{"compound": "2H-SiC", "system": "arsenic atom occupying a carbon lattice site, under +1.5% of biaxial strain in the (0001) plane, 1 in 18", "method": "DFT (PBE)", "substitution energy [eV]": 4.11}
{"compound": "P", "system": "oxygen substitutional in a sheet, under +0.8% of biaxial strain in its plane, 1 in 32", "method": "vdW-DF-C09", "remark": "doubtful: it includes the strain energy of another functional's geometry", "substitution energy [eV]": -0.43}